Calculated properties

At the r2SCAN level, Mg2Co3Ga (space group P63/mmc, No. 194) shows a density of states at the Fermi level of 0.32 per eV per atom.
At the r2SCAN level, Ni5GaS (space group P4/mmm, No. 123) shows a density of states at the Fermi level of 0.55 per eV per atom.
At the r2SCAN level, MnCu15Au4 (space group P4/mmm) shows a density of states at the Fermi level of 0.30 per eV per atom.
According to r2SCAN, Ti3Ni4 (space group R-3, No. 148) has a density of states at the Fermi level of 0.67 per eV per atom.
At the r2SCAN+rVV10 level, TaPd2Se3 (space group P21/m) shows a density of states at the Fermi level of 0.42 per eV per atom.
According to r2SCAN, Mn3ZnN antiperovskite has a density of states at the Fermi level of 0.37 per eV per atom.
At the r2SCAN level, Ni3Zn5 (space group Cmmm, No. 65) shows a density of states at the Fermi level of 0.41 per eV per atom.
According to r2SCAN, Sc2MgZn3 (space group P-3m1) has a density of states at the Fermi level of 0.57 per eV per atom.
At the r2SCAN level, Ba3Au2Sn7 (space group Cmmm, No. 65) shows a density of states at the Fermi level of 0.42 per eV per atom.
According to r2SCAN+rVV10, NiTh6Cl15 (space group Im-3m) has a density of states at the Fermi level of 0.20 per eV per atom.
According to r2SCAN, Y2Ru2Ga (space group Immm, No. 71) has a density of states at the Fermi level of 0.71 per eV per atom.
At the r2SCAN level, Nb3C2As (space group P63/mmc, No. 194) shows a density of states at the Fermi level of 0.63 per eV per atom.
At the r2SCAN level, ThCr2B6 (space group Immm) shows a density of states at the Fermi level of 0.29 per eV per atom.
According to r2SCAN, CuMn4GaSe8 (space group F-43m, No. 216) has a density of states at the Fermi level of 0.37 per eV per atom.
According to r2SCAN, V6MoCr3 (space group P21/m, No. 11) has a density of states at the Fermi level of 0.96 per eV per atom.
At the r2SCAN level, Ba3Ag2Si4 (space group C2/m, No. 12) shows a density of states at the Fermi level of 0.55 per eV per atom.